First-principles data

We ran an optimally tuned hybrid (PBE-based, with a spin-orbit correction) on CuAlCl4 (P-42c) and found that its calculated excess of the least direct gap over the band gap, by the optimally tuned hybrid is 0.11 eV.
When LiSrSb (Pnma) is calculated with an optimally tuned hybrid (PBE-based, with a spin-orbit correction), the calculated excess of the least direct gap over the band gap, by the optimally tuned hybrid is 0.00 eV.
When alpha-CdSO4 (Pmn21) is calculated with an optimally tuned hybrid (PBE-based, with a spin-orbit correction), the calculated excess of the least direct gap over the band gap, by the optimally tuned hybrid is 0.31 eV.
When orthorhombic SrTlI3 (Pnma) is calculated with an optimally tuned hybrid (PBE-based, with a spin-orbit correction), the calculated excess of the least direct gap over the band gap, by the optimally tuned hybrid is 0.00 eV.
When orthorhombic CuRbO (Cmcm) is calculated with an optimally tuned hybrid (PBE-based, with a spin-orbit correction), the calculated excess of the least direct gap over the band gap, by the optimally tuned hybrid is 0.05 eV.
We ran an optimally tuned hybrid (PBE-based, with a spin-orbit correction) on triclinic PbCsCl3 (P-1) and found that its calculated excess of the least direct gap over the band gap, by the optimally tuned hybrid is 0.21 eV.
When monoclinic BaSi3P2Se4 (C2) is calculated with an optimally tuned hybrid (PBE-based, with a spin-orbit correction), the calculated excess of the least direct gap over the band gap, by the optimally tuned hybrid is 0.12 eV.
We ran an optimally tuned hybrid (PBE-based, with a spin-orbit correction) on orthorhombic Lu2CsF7 (Cmmm) and found that its calculated excess of the least direct gap over the band gap, by the optimally tuned hybrid is 0.00 eV.
When monoclinic In3O4F (C2/m) is calculated with an optimally tuned hybrid (PBE-based, with a spin-orbit correction), the calculated excess of the least direct gap over the band gap, by the optimally tuned hybrid is 0.46 eV.
When KHSO4 (P21/c) is calculated with an optimally tuned hybrid (PBE-based), the calculated excess of the least direct gap over the band gap, by the optimally tuned hybrid is 0.02 eV, the tuned share of exact exchange at short range is 38.8 % and the spread of the Wannier function that it's tuned on is 1.94 Å².
We ran an optimally tuned hybrid (PBE-based, with a spin-orbit correction) on rhombohedral Pb2Cs2O3 (R-3m) and found that its calculated excess of the least direct gap over the band gap, by the optimally tuned hybrid is 0.00 eV.
When monoclinic ZnLi2GeSe4 (Pc) is calculated with an optimally tuned hybrid (PBE-based, with a spin-orbit correction), the calculated excess of the least direct gap over the band gap, by the optimally tuned hybrid is 0.13 eV.
When KBF2(OH)2 (P212121) is calculated with an optimally tuned hybrid (PBE-based), the calculated excess of the least direct gap over the band gap, by the optimally tuned hybrid is 0.01 eV, the tuned share of exact exchange at short range is 43.0 % and the spread of the Wannier function that it's tuned on is 2.00 Å².
When orpiment (As2S3) is calculated with an optimally tuned hybrid (PBE-based, with a spin-orbit correction), the calculated excess of the least direct gap over the band gap, by the optimally tuned hybrid is 0.25 eV.
We ran an optimally tuned hybrid (PBE-based, with a spin-orbit correction) on trigonal BaB2S2O10 (P3221) and found that its calculated excess of the least direct gap over the band gap, by the optimally tuned hybrid is 0.00 eV.
We ran an optimally tuned hybrid (PBE-based, with a spin-orbit correction) on tetragonal Cu2BaS2 (I4/mmm) and found that its calculated excess of the least direct gap over the band gap, by the optimally tuned hybrid is 0.00 eV.
When rhombohedral Hg3Te2I2 (R32) is calculated with an optimally tuned hybrid (PBE-based, with a spin-orbit correction), the calculated excess of the least direct gap over the band gap, by the optimally tuned hybrid is 0.00 eV.
We ran an optimally tuned hybrid (PBE-based) on BeB2O4 (R-3) and found that its calculated excess of the least direct gap over the band gap, by the optimally tuned hybrid is 0.00 eV, its tuned share of exact exchange at short range is 36.2 % and its spread of the Wannier function that it's tuned on is 0.76 Å².
When wurtzite BeO (P63mc) is calculated with an optimally tuned hybrid (PBE-based), the calculated excess of the least direct gap over the band gap, by the optimally tuned hybrid is 0.00 eV, the tuned share of exact exchange at short range is 36.7 % and the spread of the Wannier function that it's tuned on is 0.81 Å².
We ran an optimally tuned hybrid (PBE-based, with a spin-orbit correction) on trigonal V2YK3O8 (P-3m1) and found that its calculated excess of the least direct gap over the band gap, by the optimally tuned hybrid is 0.11 eV.
When LaCO (C2/m) is calculated with an optimally tuned hybrid (PBE-based, with a spin-orbit correction), the calculated excess of the least direct gap over the band gap, by the optimally tuned hybrid is 0.00 eV.
We ran an optimally tuned hybrid (PBE-based, with a spin-orbit correction) on tetragonal TaMgBiO6 (P-421m) and found that its calculated excess of the least direct gap over the band gap, by the optimally tuned hybrid is 0.00 eV.
We ran an optimally tuned hybrid (PBE-based, with a spin-orbit correction) on hexagonal LuCsS2 (P63/mmc) and found that its calculated excess of the least direct gap over the band gap, by the optimally tuned hybrid is 0.79 eV.
We ran an optimally tuned hybrid (PBE-based, with a spin-orbit correction) on cubic perovskite MgCsF3 and found that its calculated excess of the least direct gap over the band gap, by the optimally tuned hybrid is 0.00 eV.